Calculated properties

Ta2S, freestanding sheet; r2SCAN+D3(BJ)-ATM; formation enthalpy -0.65 eV per atom
CoZnSn in #40; GGA-PBEsol; formation enthalpy -0.07 eV per atom
K2NaNbSe4 in I-42m; DFT-LDA (remark: doubtful: it includes the strain energy of another functional's geometry); formation enthalpy -1.00 eV per atom
Al2S2Se in C2/m, sheet, 1 layer; r2SCAN+D3(BJ); formation enthalpy -1.08 eV per atom
CuAg3Zn2Si2S8 in #5; r2SCAN meta-GGA; formation enthalpy -0.65 eV per atom
Sc3Pd2Al2Ga2 in #6; r2SCAN meta-GGA; formation enthalpy -0.85 eV per atom
Ni7Al in I4/mmm; GGA-PBEsol; formation enthalpy -0.21 eV per atom
Y5SiTe5 in #12; GGA-PBEsol; formation enthalpy -1.36 eV per atom
Al8Si in I4/mmm; GGA-PBEsol; formation enthalpy 0.03 eV per atom
Cu2Ag2Al3 in P1; PET-MAD-S 1.6 (machine-learned potential); formation enthalpy -0.04 eV per atom
LaPd2Ga in #166; SevenNet-l3i5 (machine-learned potential); formation enthalpy -0.84 eV per atom
MnPdGa2 in #123; HSE06 hybrid DFT (remark: doubtful: it includes the strain energy of another functional's geometry); formation enthalpy -0.34 eV per atom
BaMgAu2Zn2 in P-3m1; GGA-PBEsol; formation enthalpy -0.50 eV per atom
BaMgAg in #129; vdW-DF-cx (remark: doubtful: it includes the strain energy of another functional's geometry); formation enthalpy -0.19 eV per atom
Ba3Sb2P in #189; SCAN; formation enthalpy -1.16 eV per atom
Bi2Sb2SeSTe4, sheet; GGA-PBEsol; formation enthalpy -0.21 eV per atom